At the r²SCAN level, CaLa3Ni in C2/m, No. 12 shows a DOS at EF of 0.86 per eV per atom.

According to r²SCAN, SrRhP in P213, No. 198 has a single-crystal elastic constant C11 of 117 GPa, a single-crystal elastic constant C12 of 84.4 GPa and a single-crystal elastic constant C44 of 41.7 GPa.